First-principles data

## Au₂AgGe (space group Fm3̄m), Au-197 Moessbauer spectrometry
DFT-r2SCAN results
quadrupole splitting (Au): 0.00 mm/s

## ScZrPdAu (space group F4̄3m), Au-197 Moessbauer spectrometry
DFT-r2SCAN results
quadrupole splitting (Au): 0.00 mm/s